Sr2RuRhFe2Si4 [C222] / LDA (remark: doubtful: it includes the strain energy of another functional's geometry) / energy of formation -0.6 eV per atom
Zr6Si2P [P-62m] / HSE06 / density of states within about 0.2 eV of the Fermi level 0.235 states/eV per atom
Ag2Se [Pnma] / PET-OMAD-S (machine-learned potential) / shear modulus (Hill average) 15.93 GPa / Young's modulus (Hill average) 44.50 GPa / energy relative to the P212121 structure 19.94 meV/atom / Poisson's ratio (Hill average) 0.397 / longitudinal speed of sound in a polycrystal 3.330 km/s / transverse speed of sound in a polycrystal 1.378 km/s
Ag4AuSn [C2] / MS-B86bl / volume 18 Å³ per atom